Calculated properties

DFT-LDA gives a Sn substitutional on Zr in 1T-ZrTe2 (P-3m1) (1 in 9) (remark: doubtful: it includes the strain energy of another functional's geometry) a substitution energy of 2.94 eV.
r²SCAN gives a neutral La monovacancy (site 2 of 2) in cubic La2O3 (40-atom cell) a net spin moment of the cell of 3 μB and a largest spin moment on one atom of 0.155 μB.
r²SCAN predicts that intermetallic W2Ru2Cu3Ni (Fmmm) has a volume of 13.0 Å³/atom.
HISS+SOC predicts that the (100) surface of HgZn2S2Te (Imm2) (6.0 Å film) (remark: doubtful: this k-mesh is coarse for a metal) has an ionization energy of 6.28 eV.